Calculated properties

* W Σ13(510) GB + P_i (site 3): PET-MAD (a learned potential) E_seg per defect -2.05 eV, interfacial energy of the grain boundary 0.94 J m⁻², excess volume per unit grain boundary area 0.760 angstrom
* Ru (10-13) grain boundary with C at interstitial site 1 and O at interstitial site 2: LDA (VASP, on a learned potential's structure, mesh ang: 32) E_seg per defect -0.87 eV